With DFT-r2SCAN, we obtain for W4ZnCdO10 (Amm2) an E_form of -1.67 eV per atom.
Calculations on InSbS2 (R-3m) with DFT-PBEsol yield an E_form of -0.29 eV per atom.
With SevenNet-0 (machine-learned potential), we obtain for Mg3As2 (Pn-3m) an E_form of -0.50 eV per atom. Experiment gives Mg3As2 (phase not stated) a formation enthalpy of -440 kJ/mol (298 K, Knudsen effusion mass spectrometry).
Calculations on HfZrSnO6 (P3m1) with MACE-MPA-0 (machine-learned potential) yield an E_form of -2.90 eV per atom.